Crystal	Functional	Remark	Energy in the hcp hollow less that in the fcc hollow [eV]
one Au adatom on the Pt(111) surface biaxially compressed by 3%	r2SCAN+rVV10	the program warned about an electronic state	0.078